We ran r²SCAN-D4//ωB97X-D3(BJ) on the gas-phase dissociation GaCl3(SMe2) → GaCl3 + Me2S (remark: not checked against measurements) and found that its energy required to break the bond at T = 0 K is 1.21 eV.

When HfO2 (polar orthorhombic Pca2₁) doped with Be on 9.38% of the cation sublattice and charge-balanced by vacancies on 4.69% of O sites (σ = 0, Hf29Be3O61 SQS (one configuration), lowest path found for P reversal of 32 f.u., no constraint on the path) is calculated with r²SCAN (remark: not checked against measurements; the polar phase is strongly distorted; a more distorted form of the stress-free polar phase is lower), the polarisation switching barrier is 40.3 meV per formula unit.

When an O atom (of a hydroxyl; neighbours In at 2.17 Å (which has 6 O), In at 2.17 Å (6 O); H at 0.973 Å; 0.97 Å from the defect) at interstitial H (charge +1; as a hydroxyl; nearest metals In at 2.4 Å, In at 2.6 Å, Ga at 2.9 Å, Ga at 3.0 Å and Zn at 3.2 Å) in low-density a-InGaZnO4 model with ρ = 5.24 g·cm⁻³ is calculated with LAK ΔSCF on r²SCAN geometries (remark: a learned potential made the glass; without the cell's charged background, about 0.2 eV higher per unit of positive charge), the O 1s core-level binding energy shift relative to the O average in the defect-free film is 1.58 eV.

When the C11b WSi2(110) / 4 atomic planes of rock-salt TiN(001) / C11b WSi2(110) junction (bottom-to-top order, 6:12:6 commensurate interface supercell (surface cells per layer), max. strain 2.3%, layer-to-layer twist of close-packed rows 3°, then 3°) is calculated with r²SCAN (remark: an idealized interface), the out-of-plane separation Δz between the adjoining surfaces of TiN and the lower WSi2 is 2.55 Å, the shortest Si-N distance across the bottom TiN/WSi2 interface is 1.97 Å, the shortest Si-Ti distance across the bottom TiN/WSi2 interface is 2.58 Å, the shortest W-N distance across the bottom TiN/WSi2 interface is 2.31 Å and the shortest W-Ti distance across the bottom TiN/WSi2 interface is 2.68 Å.

When AsH3 adsorbed on 4H-SiC(0001) with monolayer H termination of the top Si atoms (coverage 1.02 × 10¹⁴ cm⁻², molecular state) is calculated with ωB97M-V//r²SCAN+rVV10 (remark: not checked against measurements), the E_ads (negative for stable adsorption) is -0.17 eV.

When interstitial N in Al in Fm-3m (in the lowest form on its migration path) is calculated with GGA-PBEsol (remark: this method missed its lab check), the Ω_rel is 10.2 Å³.

We ran r²SCAN on an O vacancy with added H near the interface of amorphous Al2O3 on β-Ga2O3(-201) (1.1 Å into the β-Ga2O3 from interface 1) (remark: one site in one model; the passivant doesn't stay bonded at the defect; its depth differs with its charge; the same calculation in HSE06 missed its lab check) and found that its defect transition energy (+3/+1) measured upward from the top of the β-Ga2O3 valence band is 1.37 eV.

When Ta(NH3)Br3* dissociation to Ta(NH2)Br3* + H* over ε-TaN(10-11) with N termination is calculated with harmonic transition-state theory on r²SCAN+rVV10//rev-vdW-DF2 (remark: the same calculation in rev-vdW-DF2 missed its lab check on barriers), the log10 of the forward rate coefficient in s⁻¹ at 200 °C is 3.0, the log10 of the forward rate coefficient in s⁻¹ at 300 °C is 4.7, the log10 of the forward rate coefficient in s⁻¹ at 400 °C is 5.9 and the 300 °C reverse rate constant per site at unit coverages, log10(k/s⁻¹) is -6.1.

We ran r²SCAN on ruthenium diffusion by exchange with a vacancy in copper (Cu) in Fm-3m (on the Cu sublattice, in a pair with one Cu vacancy) and found that its Bader charge on Ru at the saddle point is -0.02 e, its transition-state ruthenium magnetic moment is 1.43 Bohr magnetons, its V_rel (saddle point) is 0.5 Å³ and its closest Ru-Cu contact in the saddle-point configuration is 2.41 Å.

We ran transition-state theory on optB88-vdW//r²SCAN+rVV10 on the reaction O-H* + BuCHCH2 → O-(BuCHCH2·H)* (BuCHCH2 = 1-hexene) on a-HfO2 with a surface OH coverage of 6.7 per nm² (in-plane cell area 1.19 nm², pressure of the gas 10 Pa) (remark: r2SCAN+rVV10 missed its lab check on sticking probabilities; one patch of a glass that a learned potential made) and found that its Ea(from adsorbed state, 250 °C) in the Arrhenius rate law is 1.61 eV, its lg(k/s⁻¹) for the reaction starting from the adsorbed state, 250 °C is -5.3 and its log10 of the site-normalised forward rate (s⁻¹) at 250 °C, reverse step neglected is -9.6.

We ran r²SCAN+rVV10 on H2S on clean GaN(10-10) (coverage 1.01 per nm², reacted: split into SH (on Ga) and H (on N), 1 S-H bond opened) and found that its nonlocal correlation contribution to the adsorption energy (dispersion) is -0.16 eV.

We ran HSE06 on r²SCAN geometries on a Zn atom (bonded to 4 O; 2.35 Å from the defect) at interstitial H (charge -1; as H on metal; nearest metals In at 1.7 Å, Zn at 2.3 Å, Ga at 3.0 Å, In at 3.4 Å and In at 3.4 Å) in amorphous In-Ga-Zn oxide (In:Ga:Zn = 2:1:1) (remark: such values missed their lab check; a learned potential made the glass; usually not the lowest form at this charge) and found that its C_Q(⁶⁷Zn) is -22.2 MHz.

When gaseous Ni(CO)3(PH3)⁺ (doublet, cation of: tricarbonyl(phosphine)nickel) is calculated with ωB97X-D3(BJ), the net atomic charge of nickel in the Hirshfeld scheme is 0.10 e, the charge per CO ligand (Hirshfeld) is 0.19 e, the net Hirshfeld charge of the phosphine fragment is 0.36 e, the Hirshfeld spin population on the Ni atom is 0.88, the Hirshfeld spin density on each carbonyl ligand is 0.03 and the Hirshfeld spin population on the PH₃ ligand is 0.04.

When a threefold-coordinated Ge with two Si and one Ge neighbours and an unpaired dangling bond, near SiO2 on relaxed Si0.5Ge0.5(001) (0.9 Å into the Si0.5Ge0.5 from interface 1, total charge 0, reaction: Ge• + H2O → Ge-OH + H) is calculated with HSE (remark: one path at one site in one model; the released atom ends up bonded, not free; not checked against measurements), the relative energy of the initial state (zero: separated neutral dangling bond and H2O gas molecule) is 0.04 eV and the TS energy referenced to the separated reactants, neutral dangling bond and gas-phase H2O is 1.08 eV.

When the reaction HfCp(NMe2)3 → C11H22HfN3* + H* (by C-H scission; HfCp(NMe2)3 = (cyclopentadienyl)tris(dimethylamido)hafnium) at a full inhibitor layer of trimethoxy(propyl)silane (bound by Si(nPr)(OMe)3 → SiC5H13O2* + CH2O* + ½ H2; 2.0 per nm²) on clean (110) surface of tungsten (1.48 nm² surface unit cell) is calculated with rev-vdW-DF2//r²SCAN+rVV10 (remark: not checked against measurements; the inhibitors move aside, over an unknown barrier), the transition-state energy referenced to the reactants at infinite separation is 0.98 eV, the reaction barrier from the adsorbed state is 1.80 eV and the increase in TS energy caused by the inhibitor, relative to the uninhibited surface, each at its best site is 3.65 eV.

When an N atom (bonded to 2 C and Si, and to Si of the surface) of intact adsorbed SiMe3(NMe2) on Si(100)-p(2×2) (clean, buckled dimers) (areal coverage of 0.85 per square nanometer) is calculated with HSE06 ΔSCF on r²SCAN+rVV10 geometries (remark: not checked against measurements), the N 1s binding energy shift vs. N bound to 2 C and Si in gas-phase DMATMS is 1.72 eV.